compound	symmetry	case	functional	remark	result
amorphous In-Zn-O with In:Zn = 1:2	-	O atom (bonded to 3 In and 1 Zn; to 2 In and 1 Zn without the defect; 2.76 Å from the defect) at an O vacancy holding one H (charge +1; as H on metal; the missing O was bonded to 2 In and 2 Zn; nearest metals Zn at 2.0 Å, Zn at 2.1 Å, In at 2.1 Å, In at 2.4 Å and Zn at 3.4 Å)	r2SCAN meta-GGA	not checked against measurements; a learned potential made the glass; without the cell's charged background, about 0.2 eV higher per unit of positive charge; with the core hole its sign may differ	initial-state O 1s binding-energy shift (relative to its element's mean in the defect-free film) 0.37 eV; initial-state O 1s binding-energy shift (relative to the same atom without the defect) 0.59 eV
tetragonal MgHg2	I4/mmm	r2SCAN-relaxed structure	LAK + Boltzmann transport with a constant mean free path	not checked against measurements	transverse orbital magnetoresistance Δρ/ρ (averaged over three axes, with field times mean free path at 100 T nm) 1.9 %; transverse orbital magnetoresistance Δρ/ρ (averaged over three axes, with field times mean free path at 1000 T nm) 45 %; longitudinal orbital magnetoresistance Δρ/ρ (averaged over three axes, with field times mean free path at 100 T nm) 1.2 %; longitudinal orbital magnetoresistance Δρ/ρ (averaged over three axes, with field times mean free path at 1000 T nm) 20 %